{"compound": "LiCuF2", "space_group": "P6_3/mmc, no. 194", "method": "DFT-PBE", "CBM effective mass [m₀]": 0.87}
{"compound": "Na2TaNbO6", "space_group": "R3, no. 146", "method": "DFT-PBEsol", "CBM effective mass [m₀]": 0.61}
{"compound": "yttrium tantalate", "space_group": "I-4m2, no. 119", "method": "DFT-PBEsol", "remark": "doubtful", "CBM effective mass [m₀]": 0.48}
{"compound": "Al2SbAs", "space_group": "P-4m2, no. 115", "system": "m/n superlattice, m = 1, n = 1", "method": "mBJ", "CBM effective mass [m₀]": 0.19}
{"compound": "SnGeSi4", "space_group": "I-4m2, no. 119", "system": "m/n superlattice, m = 1, n = 1", "method": "vdW-DF", "CBM effective mass [m₀]": 0.27}
{"compound": "AlInGaP3", "space_group": "Pc, no. 7", "system": "m/n superlattice, m = 2, n = 2", "method": "DFT-PBEsol", "CBM effective mass [m₀]": 0.13}
{"compound": "Sc2InN3", "space_group": "Immm, no. 71", "method": "DFT-PBE", "CBM effective mass [m₀]": 0.42}
{"compound": "Mo2TeSSe2", "space_group": "R3m, no. 160", "system": "m/n superlattice, m = 1, n = 1", "method": "r²SCAN+rVV10", "CBM effective mass [m₀]": 0.67}
{"compound": "Sr2ZrTiO6", "space_group": "P4/mmm, no. 123", "system": "m/n superlattice, m = 1, n = 1", "method": "DFT-PBE", "remark": "doubtful", "CBM effective mass [m₀]": 0.70}
{"compound": "AlB2P2As", "space_group": "I-4m2, no. 119", "method": "DFT-PBEsol", "remark": "doubtful", "CBM effective mass [m₀]": 0.38}
{"compound": "CdHgZn2S4", "space_group": "P3m1", "system": "1 + 1 superlattice", "method": "DFT-PBEsol", "CBM effective mass [m₀]": 0.11}
{"compound": "anti-Ruddlesden–Popper Ca4As2O", "space_group": "I4/mmm", "method": "DFT-PBEsol", "CBM effective mass [m₀]": 0.25}
{"compound": "InGa2AlAs2P2", "space_group": "Pm, no. 6", "system": "m/n superlattice, m = 1, n = 1", "method": "DFT-PBE", "CBM effective mass [m₀]": 0.09}
{"compound": "CuAu-ordered Ga2PAs", "method": "DFT-PBEsol", "CBM effective mass [m₀]": 0.07}
{"compound": "PdBrCl", "space_group": "Cc", "system": "1 + 1 superlattice", "method": "DFT-PBE", "CBM effective mass [m₀]": 0.68}
{"compound": "CsKSn2I6", "space_group": "P4/mmm", "system": "1 + 1 superlattice", "method": "BLYP", "CBM effective mass [m₀]": 0.15}
{"compound": "Cu2ScGaO4", "space_group": "P-6m2, no. 187", "system": "m/n superlattice, m = 2, n = 2", "method": "DFT-PBEsol", "CBM effective mass [m₀]": 0.58}
{"compound": "Cs2AgAuO2", "space_group": "C2/m, no. 12", "system": "m/n superlattice, m = 1, n = 1", "method": "DFT-PBE", "CBM effective mass [m₀]": 1.03}
{"compound": "Mg6SSe5", "space_group": "Cm, no. 8", "method": "DFT-r2SCAN", "CBM effective mass [m₀]": 0.23}
{"compound": "Li4TeSeO6", "space_group": "P1, no. 1", "system": "m/n superlattice, m = 1, n = 1", "method": "DFT-PBE", "CBM effective mass [m₀]": 1.10}
{"compound": "HgAlGaS4", "space_group": "I-4", "system": "1 + 1 superlattice", "method": "DFT-PBE", "CBM effective mass [m₀]": 0.22}
{"compound": "CdHgZn2S2Se2", "space_group": "P3m1", "system": "1 + 1 superlattice", "method": "DFT-r2SCAN", "CBM effective mass [m₀]": 0.11}
{"compound": "InBr", "space_group": "Cmcm", "method": "DFT-PBE", "CBM effective mass [m₀]": 0.21}
{"compound": "WMoS2Te2", "space_group": "P3m1, no. 156", "method": "PBE+D3(BJ)", "CBM effective mass [m₀]": 0.50}
{"compound": "Y2TaNbO8", "space_group": "P-4m2, no. 115", "system": "m/n superlattice, m = 1, n = 1", "method": "DFT-PBEsol", "CBM effective mass [m₀]": 0.47}
{"compound": "HgPbMg2Se4", "space_group": "P3m1, no. 156", "system": "m/n superlattice, m = 2, n = 2", "method": "MS2", "CBM effective mass [m₀]": 0.15}
{"compound": "HfSnS2Se2", "space_group": "P3m1, no. 156", "method": "DFT (LDA)", "CBM effective mass [m₀]": 0.46}
{"compound": "CuAgAl2Se4", "space_group": "Pc, no. 7", "system": "m/n superlattice, m = 2, n = 2", "method": "DFT (LDA)", "CBM effective mass [m₀]": 0.10}
{"compound": "yttrium niobate", "space_group": "P2/c, no. 13", "method": "DFT-PBE", "CBM effective mass [m₀]": 1.81}
{"compound": "ScInN2", "space_group": "P3m1, no. 156", "system": "m/n superlattice, m = 1, n = 1", "method": "DFT-PBEsol", "CBM effective mass [m₀]": 0.20}
{"compound": "Li2NbBiO6", "space_group": "R-3", "system": "1 + 1 superlattice", "method": "PW91", "CBM effective mass [m₀]": 0.71}
{"compound": "Cd2MgZnTe4", "space_group": "I-4, no. 82", "system": "m/n superlattice, m = 1, n = 1", "method": "DFT-PBE", "CBM effective mass [m₀]": 0.10}